GW (G₀W₀@PBEsol) run on trigonal S (P3221, #154), substitutional cadmium dopant (site 1 of 2), 11.1% Cd finished: calculated largest energy gap near the Fermi level = 1.786 eV, calculated occupied-unoccupied gap = 1.786 eV; vs lab value: undoped S (Fddd): band gap = 2.5 eV
HSE06 hybrid DFT run on orthorhombic Fr3KBr2Cl2 (Cmmm, #65) finished: mean atomic volume = 45.8 Å³/atom
HSE06 hybrid DFT run on trigonal V4Cr2Mn3 (P-3m1, #164), neutral vanadium on the chromium site, 36-atom cell finished: N(E) within ~0.4 eV of EF = 0.397 states/eV per atom
r2SCAN meta-GGA run on Hf2TlC (P63/mmc), (10-10) surface, 11.5 Å film finished: mean distance to the closest neighbouring atom = 2.444 Å, slab thickness between the outermost nuclei = 10.74 Å, minimum interatomic distance = 2.164 Å